{"compound": "GaIn5Sb3As3", "space_group": "Cm", "method": "PBEsol", "density [g/cc]": 5.638, "avg. NN distance r_NN [angstrom]": 2.650, "cell length a [angstrom]": 14.56, "lattice constant b [angstrom]": 4.412, "lattice parameter c [angstrom]": 12.49, "cell angle beta (conventional cell) [°]": 115.1}
{"compound": "Cd2ZnSSe2", "space_group": "I-4m2", "method": "PBE0", "calculated energy gap [eV]": 2.4}
{"compound": "NaZnCO3F", "space_group": "P-6m2", "system": "at 4 GPa", "method": "LDA", "volume [A^3/atom]": 10}
{"compound": "HfZr2Pb3O9", "space_group": "Pm", "system": "same cell size and shape as Pb3Zr2TiO9", "method": "PBEsol", "calculated lowest direct bandgap [eV]": 2.741}
{"compound": "Ti2HfSr3O9", "space_group": "P-3m1", "system": "-1.5% (0001) biaxial strain", "method": "MACE-MPA-0 (machine-learned potential)", "volume [A^3/atom]": 13}
{"compound": "IrTi3Si4", "space_group": "Pm", "system": "-0.75% uniaxial strain parallel to [100]", "method": "PBE", "electronic DOS in a window of about ±0.2 eV centered on the Fermi energy [states/eV per atom]": 0.568}
{"compound": "VNbS2Se2", "space_group": "P3m1", "method": "PBE", "net magnetic moment μ [μB/atom]": 0.2}
{"compound": "BiSb3S2Te4", "space_group": "Cm", "system": "uniaxial [100] strain of +1.6%, laterally clamped", "method": "PBE+D3(BJ)", "avg. NN distance r_NN [angstrom]": 2.892, "shortest Bi nearest-neighbour distance [angstrom]": 3.024, "distance from Bi to its farthest first-shell neighbor [angstrom]": 3.221}
{"compound": "rutile TiO2", "space_group": "P42/mnm", "method": "r2SCAN", "calculated lowest direct bandgap [eV]": 2.220, "lab value": "smallest direct gap = 3.2 eV (rutile)"}
{"compound": "SnPtS2Se2", "system": "sheet, +0.8% biaxial strain in its plane", "method": "PW91", "CBM effective mass [mₑ]": 0.54}
{"compound": "AlGaIn2N4", "space_group": "P3m1", "method": "PBE", "calculated lowest direct bandgap [eV]": 0.452}
{"compound": "FeMnSr2O6", "space_group": "P4/mmm", "method": "SevenNet-l3i5 (machine-learned potential)", "volume [A^3/atom]": 12}